When a Ga substitutional on B in B1 Y1 (R-3m, No. 166) (1 out of 14) is calculated with DFT-r2SCAN, the near-Fermi-level density of states (DOS, window half-width ≈ 0.4 eV) is 0.692 states/eV per atom.